formula; space group; method; density of electronic states g(E) within roughly 0.2 eV on either side of the Fermi level [states/eV per atom]
Ti₄VN₅; R3̄m, No. 166; r²SCAN; 0.453